{"formula": "Cs₃Ba₂UTe₆", "sg": "C2/m", "xc": "r2SCAN+rVV10", "mean Bader charge (Cs) [e]": 0.76, "mean Bader charge (Ba) [e]": 1.40, "mean Bader charge (U) [e]": 1.81, "mean Bader charge (Te) [e]": -1.15}
{"formula": "SrZnOTe", "sg": "Cmc21", "xc": "r2SCAN", "mean Bader charge (Sr) [e]": 1.54, "mean Bader charge (Zn) [e]": 0.96, "mean Bader charge (O) [e]": -1.36, "mean Bader charge (Te) [e]": -1.14}
{"formula": "Y3Mg3Pd2Al", "sg": "P-62m", "xc": "r2SCAN", "mean Bader charge (Y) [e]": 1.55, "mean Bader charge (Mg) [e]": 1.31, "mean Bader charge (Pd) [e]": -2.74, "mean Bader charge (Al) [e]": -3.11}
{"formula": "Rh4Cu15Au", "sg": "P4/mmm", "xc": "r2SCAN", "mean Bader charge (Rh) [e]": -0.38, "mean Bader charge (Cu) [e]": 0.14, "mean Bader charge (Au) [e]": -0.57}
{"formula": "Cu₂IBr", "sg": "I-42d", "xc": "r2SCAN+rVV10", "mean Bader charge (Cu) [e]": 0.45, "mean Bader charge (I) [e]": -0.36, "mean Bader charge (Br) [e]": -0.54}
{"formula": "Cu₄Zr₇S₁₆", "sg": "R3m", "xc": "r2SCAN", "mean Bader charge (Cu) [e]": 0.60, "mean Bader charge (Zr) [e]": 2.17, "mean Bader charge (S) [e]": -1.10}
{"formula": "ordered inverse spinel Mg₂MnO₄", "xc": "r2SCAN+U", "mean Bader charge (Mg) [e]": 1.75, "mean Bader charge (Mn) [e]": 2.01, "mean Bader charge (O) [e]": -1.38}
{"formula": "Rb₃Cu₂HgF₉", "sg": "C2", "xc": "r2SCAN+U", "mean Bader charge (Rb) [e]": 0.91, "mean Bader charge (Cu) [e]": 1.43, "mean Bader charge (Hg) [e]": 1.31, "mean Bader charge (F) [e]": -0.77}